1. TaNb3W4 (space group I4mm): WC (remark: doubtful: it includes the strain energy of another functional's geometry) formation energy referenced to the P4/nmm phases of NbW and TaW -0.521 meV per atom